Calculated properties

MACE-MPA-0 (machine-learned potential) gives Mn2SnS4 (Cmmm) (+0.75% shear strain between [010] and [100]) a lowest optical phonon frequency at Γ (imaginary shown as negative) of 70.87 cm^-1.
r²SCAN gives Au5SiP (P4/mmm) an electronic density of states near the Fermi level (within about 0.2 eV) of 0.292 states/eV per atom.
rVV10 predicts that Ti3TaS4Se4 (P3m1) (keeping the TaMo3S4Se4 lattice) has a mean NN distance of 2.511 Å and an avg. NN distance at the Ti site (6 neighbors) of 2.483 Å.
r2SCAN+rVV10 predicts that RuGe2 (Pnnm) (remark: doubtful: it includes the strain energy of another functional's geometry) has an enthalpy of formation of -0.05 eV/atom.
r²SCAN gives the Pb-Sn compound PbSn (R-3m) (-3% [1-100] uniaxial strain) a lowest optical phonon frequency at Γ (imaginary shown as negative) of 20.06 cm^-1.
PET-OMAD-S (machine-learned potential) predicts that the Ru-Al compound RuAl3 (Pm-3n) has a vL (polycrystal) of 6.573 km/s, a polycrystalline transverse sound velocity of 3.458 km/s and a θD from the mean sound velocity of 474.4 K.
GGA-PBEsol gives cubic perovskite TaKO3 (+2% uniaxial deformation along [111], cell otherwise fixed) a lowest optical phonon frequency at Γ (imaginary shown as negative) of -84.00 cm^-1.
PET-OMat-S (machine-learned potential) gives the tantalum molybdenum nitride TaMo2N3 (R32) a lowest optical phonon frequency at Γ (imaginary shown as negative) of 214.8 cm^-1.
SOGGA11 gives benitoite-type BaSi4O9 (remark: doubtful: it includes the strain energy of another functional's geometry) an enthalpy of formation of -2.56 eV/atom.
GGA-PBEsol predicts that NaAuF6 (R-3m) (at 1.5 GPa) (remark: doubtful: two programs disagree under PBEsol; without LO-TO splitting) has a top zone-centre optical mode of 628 cm^-1.
optPBE-vdW predicts that the Mg-Pt-Pd compound MgPtPd2 (P4/mmm) (+2% biaxial strain parallel to (001)) has a lowest optical phonon frequency at Γ (imaginary shown as negative) of 108.4 cm^-1.
GGA-PBEsol gives Zr2NbSiC4 (P3m1) an elastic constant C33 of 300.1 GPa, an elastic constant C44 of 27.81 GPa, a Hill-averaged Poisson ratio of 0.366, a vL (polycrystal) of 6.701 km/s, a polycrystalline transverse sound velocity of 3.077 km/s and a θD from the mean sound velocity of 427.9 K.
rVV10 gives the sodium thorium bromide Na2ThBr6 (P-31m) a mean atomic volume of 32.8 Å³/atom.
GGA-PBEsol gives the Ca-Mg-Ni compound CaMg2Ni2 (I4/mmm) a basal-plane resistivity scaling figure of merit (ρ0λ) of 17.49 10⁻¹⁶ Ω m², a c-axis resistivity–mean free path product of 8.716 10⁻¹⁶ Ω m², a Hill-averaged Poisson ratio of 0.320, a vL (polycrystal) of 5.110 km/s, a polycrystalline transverse sound velocity of 2.631 km/s and a θD from the mean sound velocity of 331.1 K.
r2SCAN+D4 predicts that AuRbCs3I2Cl (Pm) has a mean atomic volume of 49.2 Å³/atom.
HSE predicts that BiAuF6 (Fm-3m) (remark: doubtful: a missing or small moment may come from starting with too little spin, or none; without LO-TO splitting) has a top zone-centre optical mode of 371 cm^-1.